{"compound": "beta′-LiNiPO4(011)", "method": "r2SCAN+U", "γ_surf [J/m²]": 0.9}
{"compound": "PbGeTe2", "space_group": "R3m, no. 160", "method": "derived from perturbation theory for the dielectric response (r2SCAN)", "maximum principal refractive index n_max": 5.67, "average Ge BEC [e]": 6.13}
{"compound": "MnNiAl2", "space_group": "Pmma, no. 51", "method": "r2SCAN, at 300 K with vibrations", "r2SCAN volume at 300 K including vibrational effects [Å³ per atom]": 12.95}
{"compound": "PdSnS", "space_group": "P2_13, no. 198", "system": "temperature: 600, bands: hse06, carriers: holes, doping: 19", "method": "r2SCAN's bands fitted to HSE06's (with spin-orbit coupling)", "HSE06 band gap of the underlying bands, including spin–orbit coupling [eV]": 0.31}
{"compound": "Tb4Hf3O12(1-20)", "space_group": "P-1, no. 2", "method": "r2SCAN meta-GGA", "γ_surf [J/m²]": 1.2}
{"compound": "ZnAl5", "space_group": "P6_3/mmc, no. 194", "method": "r2SCAN meta-GGA", "K_0 [GPa]": 93}
{"compound": "BaMgSn2Te2O12", "space_group": "P312, no. 149", "method": "r2SCAN meta-GGA", "theoretical density [g cm⁻³]": 5.70, "energy relative to the most stable decomposition products [meV per atom]": 35, "cohesive energy (E_coh) [eV/atom]": 4.56}
{"compound": "InGaTeSe4", "space_group": "Cc", "method": "r2SCAN meta-GGA", "theoretical density [g cm⁻³]": 4.91, "energy relative to the most stable decomposition products [meV per atom]": 71, "cohesive energy (E_coh) [eV/atom]": 2.95}
{"compound": "ScOBr", "space_group": "Pnma", "method": "r2SCAN+rVV10", "theoretical density [g cm⁻³]": 3.88, "energy relative to the most stable decomposition products [meV per atom]": 28, "cohesive energy (E_coh) [eV/atom]": 5.90}
{"compound": "Na4Zn3V3O12Cl", "space_group": "P-43n, no. 218", "method": "HSE06 hybrid DFT", "computed smallest direct gap [eV]": 5.11}
{"compound": "LiSc2HfO2N2", "space_group": "R-3m, no. 166", "method": "r2SCAN+rVV10", "K_0 [GPa]": 161}
{"compound": "Ba3C(11-20)", "space_group": "P6_3/mcm, no. 193", "method": "r2SCAN+D3", "γ_surf [J/m²]": 0.3}